We ran HSE06 hybrid DFT on F interstitial in an amorphous Ga-Zn mixed oxide (Ga:Zn = 1:5 by moles of metal) (site of a twofold-coordinated fluoride anion at charge -1, F–Zn distances of 1.95 and 2.08 Å, Fermi energy at the conduction band edge, with respect to ½F$_2$) (remark: a learned potential made the glass; not checked against measurements; one site in one model) and found that its ΔE$_f$ (charge -1) is -3.87 eV.